DFT results

formula; symmetry; system; method; remark; γ_surf [J/m2]
silicon dicarbide (SiC2); P-3m1; (11-20) surface plane, 8.7 Å thin film; MEAM (force field); -; 2.43
(11-20) GaAlB2N4 surface; P3m1; 4.3 Å thin film; MACE-MPA-0 (machine-learned potential); -; 0.90
(10-10) Hf2ZrC3 surface; P-3m1; 5.7 Å thin film; DFT (r2SCAN); doubtful: it includes the strain energy of another functional's geometry; 4.14
(11-20) Li2Mg4CoAu surface; R-3m; 11.3 Å thin film; PET-MAD-S 1.6 (machine-learned potential); -; 1.01